DD-RSH-CAM run on α-quartz germanium oxide (P3₁21), substitutional Ga on the Ge site (remark: this method missed its lab check on levels) finished: emission linewidth at 300 K for electron capture by the 0 charge state = 0.83 eV
BEEF-vdW on rev-vdW-DF2 geometries run on pristine TiN(100), ordered monolayer of the phosphonic acid C18H39O3P (R-PO(OH)2 → RPO3* + H2, R = octadecyl), Γ = 4.48 molecules nm⁻², 2/cell (remark: not checked against measurements) finished: substrate work function before coating = 3.14 eV
PBE0-D3(BJ)/SMD//B3LYP-D4 run on the aqueous cleavage of the Si-H bond of SiH(SiH3)2-H (a cluster model of silicon) by HF2⁻, no further explicit waters, etchant at 1 mol/L, associative path (remark: this method missed its lab check; with so few waters the separated reactants lie too high, so the etchant seems too reactive) finished: ΔG of the reactant complex vs. separated reactants (25 °C) = 29.8 kJ/mol, Gibbs free energy change at 25 °C from the separated reactants to transition state 1 (Si-F bond-forming step) = 83.4 kJ/mol, free energy ΔG of the reaction intermediate referenced to infinitely separated reactants (adduct, 25 °C) = 51.4 kJ/mol, relative Gibbs energy of TS2 (Si-H cleavage and H transfer, 25 °C, separated reactants = 0) = 66.4 kJ/mol, G_rel of the product complex (25 °C, reference: infinitely separated reactants) = -37.8 kJ/mol
DFT (r2SCAN) run on hcp-Ru STGB (101̄2)[12̄10] with O solute, most stable interstitial site, solute coverage of 1 atom per 0.69 nm² (remark: this method missed its lab check) finished: ΔE_seg from a bulk Ru interstitial site (negative = attractive) = -1.27 eV
HSE06 on r2SCAN geometries run on In-Ga-Zn oxide (amorphous, 5:1:3 metal atomic ratio), O atom (bonded to 3 In and 1 Zn; to 2 In and 1 Zn without the defect; 3.43 Å from the defect) at an O vacancy (charge 0; the missing O was bonded to 4 In; nearest metals In at 1.8 Å, In at 2.2 Å, In at 2.3 Å, In at 2.5 Å and In at 3.7 Å) (remark: such values missed their lab check; a learned potential made the glass) finished: nuclear quadrupole coupling constant C_Q of ¹⁷O = 2.67 MHz
ωB97M-V//ωB97X-D3(BJ) run on gas-phase dissociative electron attachment e⁻ + SnMe3(NSi2H6) → SnMe2(NSi2H6) + CH3⁻ (remark: not checked against measurements) finished: reaction threshold energy from thermochemistry at 0 K = 2.92 eV
r2SCAN+rVV10 run on alpha-cristobalite SiO₂ (101) surface, single silanol coverage 4.9 /nm², reaction Mg-O-H* + Hf(NMe2)4 → Mg-O-Hf(NMe2)3* + HNMe2 (next cycle's ligand exchange; following O-H* + MgCp2 → O-Mg(C5H5)* + CpH and then O-Mg(C5H5)* + H2O → O-Mg(OH)* + CpH; the grafted Mg is bonded to two O and one OH of the surface), A = 1.63 nm² per surface cell (remark: the reference surface relaxed to a lower form) finished: length of the newly formed Hf-O bond in the product = 1.89 Å
harmonic transition-state theory on rev-vdW-DF2 run on surface reaction CNH₂_ads → NH₂_ads + C_ads at the Ni/Si-terminated (111) surface of NiSi (remark: this method missed its lab check on barriers; the surface itself rearranges) finished: base-10 logarithm of the per-site reverse rate constant in s⁻¹ at 300 °C and unit coverages = 1.0